When one impact of a neutral 15 eV Ar atom on p(2×2)-reconstructed Si(100) (initially bare, buckled dimers) after an uptake of 13.5 F atoms nm⁻² (normal incidence, b(F) = 0.72 Å and b(Si) = 1.81 Å, with F 1.0 Å above and Si 0.2 Å below the top, Ts = 0 K) is calculated with r2SCAN (remark: not checked against measurements; one trajectory, not a mean), the energy of the relaxed post-impact slab and all outgoing species at rest, relative to the initial slab plus the isolated projectile is 1.87 eV.

When one impact of a neutral 25 eV Ar atom on hydroxylated monoclinic HfO2(001), with 7.6 bridging OH per nm², after adding 7.6 HF per nm² (normal incidence, b(H) = 1.80 Å and b(F) = 0.96 Å, with H 0.1 Å above and F 0.9 Å below the top, Ts = 0 K) is calculated with PBEsol on r²SCAN geometries (remark: not checked against measurements; a longer run might end differently; one trajectory, not a mean), the energy of the relaxed post-impact slab and all outgoing species at rest, relative to the initial slab plus the isolated projectile is 3.57 eV.